DFT results

The point defect Rh_{i} in 4H-carborundum (space group P6_3mc) (4H polytype, charge +2, spin 1/2, about Cs symmetry, nucleus: Si with 4 C at 1.86 to 1.88 Å, 4.05 Å from the atom with the most spin) was studied in DFT-HSE06, where its net unpaired spin inside the atomic Voronoi polyhedron equals 0.036 electrons, its integrated s spin density inside the atomic PAW sphere equals 0.007 electrons, its Np↑ − Np↓ in the atom's PAW sphere equals 0.022 electrons and its atomic d spin population ρd (PAW sphere) equals 0.002 electrons. Within HSE06 on r2SCAN geometries, an H atom (neighbours Zn at 1.61 Å (which has 3 O), Zn at 1.64 Å (3 O); nearest O at 2.50 and 2.71 Å) at interstitial H (charge -1; as H on metal; nearest metals Zn at 1.6 Å, Zn at 1.6 Å, In at 2.9 Å, In at 2.9 Å and In at 3.2 Å) in amorphous In-Zn mixed oxide with a molar In-to-Zn ratio of 1:1 (remark: such values missed their lab check, which had only other elements; a learned potential made the glass; usually not the lowest form at this charge; includes a lasting rearrangement of the glass) is found to have a ²H quadrupole coupling C_Q (eQV_zz/h) of 0.065 MHz and a quadrupole asymmetry parameter η of 0.58. Within HSE06 on r2SCAN geometries, an O atom (bonded to 2 In and 2 Zn; 3.85 Å from the defect) at an O vacancy holding two H (charge 0; as two H on metals; the missing O was bonded to 3 In and 1 Zn; nearest metals In at 1.7 Å, Zn at 2.3 Å, In at 2.4 Å, In at 2.7 Å and In at 3.6 Å) in amorphous In-Zn mixed oxide with a molar In-to-Zn ratio of 1:3 (remark: such values missed their lab check; a learned potential made the glass; the sign means little, as η is near 1) is found to have a ¹⁷O NMR quadrupolar coupling parameter C_Q of 1.75 MHz. the reaction Co(iPr-amd)2* → Co(iPr-amd)* + iPr-amd* on Si-terminated CoSi2(111) precovered with 6.1 H per nm² (1.49 nm² cell, iPr-amd: N,N'-diisopropylacetamidinate) was studied in harmonic transition-state theory on r2SCAN+rVV10//rev-vdW-DF2 (remark: the same calculation in rev-vdW-DF2 missed its lab check on clean surfaces' barriers; the barrier may be far too high, as the path may not begin at the reactant's lowest pose; a lower path may have been missed; may be too fast, as any rise to the separated fragments isn't counted; may be bound too weakly, as this method favours another spin), where its log10(kf/s⁻¹) at 200 °C equals 2.1, its log10(kf/s⁻¹) at 300 °C equals 3.8 and its log10(kf/s⁻¹) at 400 °C equals 4.9.